Q: What does HSE06 give for Se vacancy in freestanding monolayer InSe (remark: a charge is only barely stable; such values missed their lab check)?
A: The transition level above valence band (+2/+1) is 0.10 eV, the transition level below conduction band (+2/+1) is 2.17 eV, the transition level relative to the vacuum level (+2/+1) is -6.34 eV, the transition level above valence band (0/-1) is 2.19 eV, the transition level below conduction band (0/-1) is 0.07 eV and the transition level relative to the vacuum level (0/-1) is -4.24 eV.

Task: estimate the optB88-vdW on rev-vdW-DF2 geometries result for an ordered monolayer of the carboxylic acid C7H6O2 (R-COOH → RCOO* + ½ H2, R = phenyl) on clean tungsten (110) surface (remark: not checked against measurements; a small difference, which magnifies errors).
Answer: reaction energy per added molecule (on going from 4.04 to 4.72 per nm², negative if favourable) -3.2 eV

Task: estimate the r²SCAN result for an O atom (bonded to 1 In and 2 Ga; 2.45 Å from the defect) at an O vacancy holding two H (charge 0; as two H on metals; the missing O was bonded to 2 In and 2 Ga; nearest metals Ga at 1.8 Å, In at 2.1 Å, Ga at 2.4 Å, In at 2.5 Å and In at 3.6 Å) in amorphous InGaZnO4 (cooled at 270 K/ps) (remark: such values missed their lab check; a learned potential made the glass).
Answer: quadrupole coupling C_Q of ¹⁷O 4.38 MHz and field-gradient asymmetry η 0.64

Q: What does RPBE give for a vacancy in Ru (No. 194) (in a larger cell of 250 sites) (remark: the same calculation in r2SCAN missed its lab check on diffusion in compounds, but not in pure metals)?
A: The formation energy is 2.59 eV.

Q: What does PBEsol give for antiperovskite InLa3C (r2SCAN structure)?
A: The product ρλ of resistivity and mean free path (constant mean free path) is 25.6 ×10⁻¹⁶ Ω m².

Q: What does ωB97M-V/C-PCM//B3LYP-D4 give for the aqueous cleavage of the Si-N bond of Si(NH2)-NH at a corner of the cage Si4(NH)6, whose other corners bear H (a cluster model of silicon nitride) by water (3 further explicit waters, in pure water, associative path) (remark: this method missed its lab check)?
A: The Gibbs energy of the reactant complex relative to the separated reactants (25 °C) is 20.7 kJ/mol, the Gibbs energy of the first transition state relative to the separated reactants (Si-O forms and H transfer, 25 °C) is 86.9 kJ/mol, the Gibbs energy of the intermediate relative to the separated reactants (adduct, 25 °C) is 50.2 kJ/mol, the Gibbs energy of the second transition state relative to the separated reactants (Si-N breaks, 25 °C) is 55.4 kJ/mol and the Gibbs energy of the product complex relative to the separated reactants (25 °C) is -84.9 kJ/mol.

Task: estimate the a collision-limit estimate on PBE0-D3(BJ) result for the gas-phase reaction In(vinyl)Cl2 → InCl2 + vinyl (remark: not checked against measurements).
Answer: log10 of an upper bound on the high-pressure rate constant in s⁻¹ (200 °C) -11.8, log10 of an upper bound on the high-pressure rate constant in s⁻¹ (300 °C) -6.4 and log10 of an upper bound on the high-pressure rate constant in s⁻¹ (400 °C) -2.7

Q: What does scalar-relativistic r2SCAN give for a two-atom system of uncharged N and Xe in free space (lowest electronic state found, classical scattering by the repulsive part of the potential, by centre-of-mass energy) (remark: not checked against measurements)?
A: The momentum-transfer cross section (at 100 eV) is 3.20 Å², the momentum-transfer cross section (at 300 eV) is 1.85 Å², the momentum-transfer cross section (at 1000 eV) is 0.873 Å² and the momentum-transfer cross section (at 3000 eV) is 0.388 Å².

Task: estimate the LDA result for wurtzite GaN with Y on 8.33% of the cation sites ((0001) film at +1% biaxial strain, one quasi-random Ga44Y4N48 cell, uniform polarization reversal through the layered hexagonal structure) (remark: not checked against measurements).
Answer: switching barrier 457.4 meV per formula unit and energy of the reversed state relative to the start, with the dopants left in place 0.3 meV per formula unit

Q: What does r2SCAN+rVV10 on rescaled rev-vdW-DF2 geometries give for W_Al in Al3Ta(110) (Al-terminated, top-plane site) (remark: the same calculation in rev-vdW-DF2 missed its lab check on pure metals)?
A: The substitution energy (W taken from solid W, Al returned to solid Al) is 2.89 eV and the segregation energy (from the like site 5.3 Å deep, negative if this site is favored) is 0.85 eV.

Task: estimate the r2SCAN ΔSCF on HSE06 geometries result for an N atom (bonded to 3 Ga at 1.94 to 1.98 Å and 1 Al at 1.99 Å; 2.4 Å from the defect's centre; 0.7 Å into the GaN from the interface at the N face (000-1) of GaN) at interstitial H (charge -1; 2.2 Å into the GaN from the interface at the N face (000-1) of GaN) in a stack of Al2O3 on GaN(0001) (remark: atoms' shifts narrowly missed their lab check; one small model of the interface; the glass has partly ordered).
Answer: core-level N 1s binding-energy shift (relative to the same atom without the defect) -0.69 eV

Q: What does CCSD(T)//ωB97X-D3(BJ) give for the gas-phase dissociative electron attachment e⁻ + Rh(CO)(CNMe) → Rh(CO) + CNMe⁻ (as loosely held pieces) (CNMe: methyl isocyanide) (remark: not checked against measurements)?
A: The thermochemical threshold energy at 0 K is 2.01 eV.